Calculated properties

1. an isolated pair of neutral H and Zr atoms, lowest electronic state found, classical scattering by the repulsive part of the potential, by centre-of-mass energy: scalar-relativistic Hartree-Fock (remark: not checked against measurements) momentum-transfer cross section (at 100 eV) 1.12 Å², momentum-transfer cross section (at 300 eV) 0.504 Å², momentum-transfer cross section (at 1000 eV) 0.165 Å², momentum-transfer cross section (at 3000 eV) 0.0519 Å²
2. a-InGaZnO (In:Ga:Zn = 2:1:1), Zn atom (bonded to 4 O; 3.52 Å from the defect) at an O vacancy (charge 0; the missing O was bonded to 1 In, 1 Ga and 1 Zn; nearest metals Ga at 1.5 Å, In at 1.9 Å, Zn at 2.5 Å, Ga at 3.4 Å and Zn at 3.5 Å): HSE06 on r²SCAN geometries (remark: such values missed their lab check; a learned potential made the glass) quadrupole coupling C_Q of ⁶⁷Zn -39.5 MHz
3. Si40O40N18C10H14 model of amorphous SiOCN with 11 at.% hydrogen, reaction Si-N + H2 → Si-H + H-N of one molecule with one Si-N bond, one site chosen for a low-lying TS, bond length 1.73 Å, attacked Si neighbors: 2 O + 1 N + 1 C, leaving N neighbors: 3 Si, angles to the bond: 107°, 135°: transition-state theory on r²SCAN+rVV10 (remark: not checked against measurements; the glass is a bond-switching model; may be several orders of magnitude too high; the highest of 2 saddles; the attacked bond doesn't fully break; no tunnelling or back reaction) log10 of the rate constant in s⁻¹ (once the molecule is beside the bond, 25 °C) -28.1, log10 of the rate per bond in s⁻¹ (in equilibrium with the gas at 1 bar, 25 °C) -30.1
4. nitrided SiO2/Si(110), O atom (bonded to 2 Si at 1.60 to 1.66 Å with an angle of 158°; 3.2 Å from the defect's centre; 0.7 Å into the amorphous SiO2 from the interface) at a Si dangling bond (backed by three Si, a centre of the Pb family) (charge -1; 0.4 Å into the Si from the interface) in a stack: HSE06 ΔSCF (remark: atoms' shifts narrowly missed their lab check; one small model of the interface) core-level O 1s binding-energy shift (relative to the mean line inside the amorphous SiO2 without the defect) -1.47 eV
5. vanadium carbide (Fm-3m), V_C–H complex, H adjacent to 6 V: PBEsol on rescaled r²SCAN geometries (remark: not checked against measurements; run without spin, though r2SCAN would give the crystal moments) binding energy of interstitial H to the vacancy (positive if they attract, without zero-point energy) 1.79 eV, binding energy of interstitial H to the vacancy (positive if they attract, with zero-point energy from r2SCAN) 1.94 eV
6. Pd2Al3 (P-3m1), vacancy on the Al sublattice: PBEsol + transition-state theory with r²SCAN vibrations (remark: the same calculation in r2SCAN missed its lab check on diffusion in compounds) log10 of the defect's own diffusion coefficient in cm²/s at 300 °C (in the basal plane) -9.7
7. indium gallium zinc oxide (R3m), Ir-for-Ga substitution: DD-RSH-CAM (remark: spin-orbit coupling matters here, and is left out; not converged with the cell's size; less sure for a partly filled d or f shell; a charge may not be stable; the carriers may be the host's own; the host's gap may be too wide) transition level above valence band (+4/+3) 0.24 eV, transition level below conduction band (+4/+3) 4.23 eV
8. gaseous Fe(C6H6)⁺, quartet, cation of: (benzene)iron: ωB97X-D3(BJ) (remark: a structure keeps a stray imaginary mode) shortest Fe-C distance (center to ligand) 2.248 Å, longest Fe-C distance (center to ligand) 2.303 Å
9. SiCl3N(CH3)2(ads) on IrSi(011) (b < a < c setting) with outermost Si layer: rev-vdW-DF2 zero-point energy change on adsorption 0.04 eV, net Bader charge on the adsorbate -0.01 e, work function change on adsorption (one adsorbate per 1.57 nm²) -0.74 eV, highest harmonic wavenumber of the adsorbate 3040 cm-1
10. bare Si0.5Ge0.5(100), with buckled dimers (p(2×2)), etch step (*Ge)2(*SiBr)GeBr → (*Ge)2GeBr2 + *Si (Br moving from its neighbour; once the site has reacted with 1 Br2), surface area of 1.22 nm² per cell: HSE06-D3(BJ)//r²SCAN+rVV10 (remark: r2SCAN+rVV10 missed its lab check on barriers; a higher saddle may lie on the way; one random arrangement of the alloy; other bonds change too; the saddle covers only a later part of the step) activation barrier 0.58 eV
11. gas-phase dissociative ionization e⁻ + Ir(EtCp)(C2H4) → Ir(EtCp) + C2H4⁺ + 2 e⁻: PBE0-D3(BJ)//ωB97X-D3(BJ) (remark: not checked against measurements) thermochemical threshold energy at 0 K 13.30 eV
12. amorphous HfO2 with 6.7 OH per nm², reaction [C5H7O2]* + Ru(EtCp)2 → EtCp* + [C5H7O2]Ru(EtCp)* (Ru(EtCp)2 = bis(ethylcyclopentadienyl)ruthenium) at a full inhibitor layer of acetylacetone (enol) (bound by Hacac + OH* → C5H7O2* + H2O; 3.3 per nm²), 1.19 nm² cell, gas at 10 Pa: transition-state theory on ωB97M-V//r²SCAN+rVV10 (remark: not checked against measurements; crowded by its periodic images; from a constrained structure, not a true saddle; one patch of a glass that a learned potential made; the final products' energy is unknown; with estimated vibrations) log10 of the net rate per site in s⁻¹, ignoring competing reactions (150 °C) -50.1, log10 of the net rate per site in s⁻¹, ignoring competing reactions (250 °C) -40.9, log10 of the net rate per site in s⁻¹, ignoring competing reactions (350 °C) -34.6